Compound  Space group  Method  Result
Ca₂SnSe₄  Cmmm  r2SCAN+rVV10 shifted to the HSE06 gap  zero-frequency electronic refractive index 2.51; electronic part of the relative permittivity (ε_el) 6.28; real refractive index (589 nm) 2.69; Δn(λ → ∞) 0.125; Δn(589 nm) 0.198; E_onset (direct absorption, α = 1/μm) 1.41 eV
TiV₃B₄  Pmm2  DFT (r2SCAN)  density of states at the Fermi level 0.30 per eV per atom